ferroelectric LiNbO3 [R3c], Sc on Li's site | r²SCAN (remark: this charge state isn't settled) | d_NN(Sc–O) at q = +1: 2.03 Å | off-centre displacement of the Sc atom at charge +1: 0.03 Å